compound  system  theory  remark  per-cell gain in infrared absorption intensity, given as that of one equally tall line [km/mol]
SiO$_2$(101) (α-cristobalite, 4.9 single silanols/nm²)  gain peak (mostly the O-H stretch of weakly hydrogen-bonded OH bonded to Hf and Si) in the infrared difference spectrum (after less before, reacting groups only, field normal to the surface, 20 cm-1 line width) of the step B-O-H* + HfCl4 → B-O-HfCl3* + HCl (earlier: BCl3 binds at O-H and loses Cl as HCl, then H2O replaces the grafted group's Cl with OH, releasing HCl (twice)), 1.6 nm² cell  r2SCAN+rVV10  not checked against measurements; the product may have lower forms  1.2